First-principles data

Q: What does r2SCAN on HSE06 geometries give for C on N's site next to Mg on Al's site in wurtzite AlN (space group P63mc) (charge +1, spin 1/2, about C1 symmetry, nucleus: Mg with 3 N at 1.99 to 2.05 Å and 1 C at 2.37 Å, part of the defect, 2.37 Å from the atom with the most spin) (remark: this charge is never the stable one; the isotropic part lacks core polarization)?
A: The isotropic ²⁵Mg hyperfine coupling a is -4.26 MHz and the axial ²⁵Mg hyperfine coupling b (A∥ = a + 2b) is -1.58 MHz.

Q: What does hybrid DFT (HSE06) give for Co on Mg's site in MgO (space group Fm-3m) (charge -1, spin 1, about Oh symmetry, nucleus: Mg with 6 O at 2.01 to 2.11 Å, 4.22 Å from the atom with the most spin, mean of 6 alike) (remark: the isotropic part lacks core polarization)?
A: The isotropic ²⁵Mg hyperfine coupling a is -1.00 MHz and the axial ²⁵Mg hyperfine coupling b (A∥ = a + 2b) is -0.12 MHz.

Q: What does DD-PBE0 on HSE06 geometries give for Mg on Al's site next to Zr on Al's site in alpha-Al2O3 (space group R-3c) (charge +1, spin 1/2, about C1 symmetry, nucleus: Mg with 6 O at 1.89 to 2.37 Å, part of the defect, 2.37 Å from the atom with the most spin) (remark: the isotropic part lacks core polarization)?
A: The isotropic ²⁵Mg hyperfine coupling a is 2.01 MHz and the axial ²⁵Mg hyperfine coupling b (A∥ = a + 2b) is -0.42 MHz.

Task: estimate the DD-PBE0 on HSE06 geometries result for the Hf–Mg complex (HfSi–MgSi) in α-quartz silica (space group No. 154) (charge -1, spin 1/2, about C1 symmetry, nucleus: Mg with 4 O at 1.83 to 2.03 Å, part of the defect, 2.03 Å from the atom with the most spin) (remark: HSE06, which gave the structure, may spread the hole too far; the isotropic part lacks core polarization).
Answer: isotropic ²⁵Mg hyperfine coupling a 3.38 MHz and axial ²⁵Mg hyperfine coupling b (A∥ = a + 2b) -0.32 MHz